DFT results

| Crystal | Symmetry | System | Functional | Remark | N↑ − N↓ in the atom's Voronoi cell [electrons] |
|---|---|---|---|---|---|
| 3C-SiC | F-43m | O on C's site next to a vacancy of Si, 3C polytype, charge 0, spin 1, about C3v symmetry, nucleus: Si with 4 C at 1.83 to 1.91 Å, 1.83 Å from the atom with the most spin, mean of 3 alike | DD-PBE0 on HSE06 geometries | - | 0.004 |
| silicon-I | - | point defect Te(Si), charge +1, spin 1/2, about Td symmetry, nucleus: Si with 3 Si at 2.34 Å and 1 Te at 2.65 Å, with the most spin, mean of 4 alike | r2SCAN on HSE06 geometries | probably depends on the cell's size; sensitive to the k-mesh | 0.090 |